First-principles data

Formula & System & Method & Remark & Result \\
\hline
pristine (001) facet of m-HfO$_2$ & surface O atom (bonded to 2 Hf, and to Si of the adsorbate; 0.5 Å below the adsorbate-free surface's top heavy atom) beside intact adsorbed Si(OEt)4, surface coverage 0.95 nm⁻² & HSE06 ΔSCF on r²SCAN+rVV10 geometries & its lab check passed, but had no case like this; the surface is metastable, as it has a lower form; partly dissociated, with a bond stretched by over 18%; at best metastable, as a reacted form is lower & E$_B$(O 1s) (adsorbate-free surface E$_{vac}$ = 0, calibrated to one experimental line) 536.37 eV; XPS chemical shift of O 1s from the substrate component 0.33 eV \\
hydroxylated wurtzite-phase ZnO(10$\bar{1}$0) carrying 3.0 terminal and 3.0 bridging OH with 3.0 co-adsorbed H$_2$O per nm² & surface O atom (bonded to H and Zn, and to Al of the adsorbate; donating an H bond to O; level with the adsorbate-free surface's top heavy atom) beside the adsorbed product of the step O-H* + AlMe3 → O-AlMe2* + CH4, surface coverage 0.75 nm⁻² & r²SCAN ΔSCF on r²SCAN+rVV10 geometries & its lab check passed, but had no case like this; the product may have lower forms & E$_B$(O 1s) (adsorbate-free surface E$_{vac}$ = 0, calibrated to one experimental line) 536.12 eV; XPS chemical shift of O 1s from the substrate component 1.17 eV; initial-state contribution to the substrate-referenced oxygen 1s binding-energy shift -0.15 eV; core-hole screening contribution to the O 1s BE shift relative to the substrate signal 1.32 eV \\
α-cristobalite SiO2(101) with 4.9 single silanols per nm² & O atom (in C3MnO3; bonded to C; one of 3 alike) of the adsorbed product of the step O-H* + Mn(MeCp)(CO)3 → O-Mn(CO)3* + MeCpH, coverage 0.61 per nm² & HSE06 ΔSCF on r²SCAN+rVV10 geometries & its lab check passed, but had no case like this; the product may have lower forms & E$_B$(O 1s) (adsorbate-free surface E$_{vac}$ = 0, calibrated to one experimental line) 539.20 eV; XPS chemical shift of O 1s from the substrate component 1.25 eV \\
OH-terminated m-ZrO$_2$($\bar{1}$11) (4.5 bridging OH nm⁻²) & surface O atom (bonded to Zr, and to Zr of the adsorbate; accepting an H bond from O; 0.3 Å above the adsorbate-free surface's top heavy atom) beside the adsorbed product of the step O-Zr(C5H5)(NMe2)2* → O-Zr(C5H5)(NMeCH2)* + HNMe2 (earlier: ZrCp(NMe2)3 binds at O-H and loses NMe2 as HNMe2), surface coverage 0.75 nm⁻² & HSE06 ΔSCF on r²SCAN+rVV10 geometries & its lab check passed, but had no case like this; the product may have lower forms & E$_B$(O 1s) (adsorbate-free surface E$_{vac}$ = 0, calibrated to one experimental line) 533.90 eV; XPS chemical shift of O 1s from the substrate component -0.73 eV \\